In2AlN2P (No. 44), (010)-oriented surface, 5.0 Å thick film; GGA-PBEsol; mean NN distance: 2.192 angstrom; vertical distance between the film's topmost and bottommost nuclei: 3.715 angstrom; minimum interatomic distance: 1.967 angstrom
ZrW2MoN2 (No. 99); GGA-PBEsol; computed E_gap: 0.00 eV
hcp Ba (P63/mmc), (0001) surface, 3.6 Å film; HSE; vacuum work function: 2.09 eV [experiment: Ba (Im-3m): work function 2.5 eV (value at 0 K)]
Cu4Zn8Sn (No. 12), Hg_Zn (14-fold site), substitution level 1/16; r²SCAN; substitutional energy: 0.44 eV
Ge3Si2 (No. 119), Ge_Si^{0} (site 1 of 2), supercell size: 30 atoms; HSE; computed max. energy gap near EF: 0.978 eV; computed energy gap between occupied and unoccupied states: 0.978 eV [experiment: Si0.4Ge0.6 (alloy, amorphous): optical gap 1.41 eV (film, hydrogenated alloy)]
KTiS2 (No. 160), (11-20)-oriented surface, 3.5 Å thick film; TM (remark: doubtful: it includes the strain energy of another functional's geometry); surface energy σ: 0.40 J/m^2
Sc2NiIn2Sn4 (No. 65); r²SCAN; cell length a: 4.251 angstrom; lattice parameter b: 21.97 angstrom; lattice parameter c: 4.275 angstrom; ρ: 7.096 g/cm3; mean NN distance: 2.816 angstrom; minimum interatomic distance: 2.658 angstrom
AgZnVO4 (No. 82), (100)-oriented surface, 5.1 Å thick film; HSE; surface energy σ: 0.43 J/m^2
SrCu4As2 (No. 136), Zn_Cu, substitution level 1/16; r²SCAN; density of states within about 0.4 eV of the Fermi energy: 0.237 states/eV per atom
GaAlP2 (No. 166), (11-20)-oriented surface, 9.6 Å thick film; GGA-PBEsol; electron affinity χ: 4.38 eV
Hg2SSe (No. 122); PET-OMAD-S (machine-learned potential); E_f: -0.19 eV per atom
LaTi2AlO6 (No. 26), Va_O^{0} (site 1 of 4), 40 atoms per supercell, pure elements as reference; DFT-LDA (remark: doubtful: it includes the strain energy of another functional's geometry); formation energy E_f: 5.99 eV